PZT 50/50 (P4mm)
functional: PBE
remark: without LO-TO splitting
maximum zone-center phonon frequency (no LO-TO splitting): 741 1/cm

LuSc3Ga2Al2O12 (R3), +2.4% axial strain in the [0001] direction
functional: revTPSS
remark: doubtful: it includes the strain energy of another functional's geometry
energy relative to the unstrained structure: 7.937 meV per atom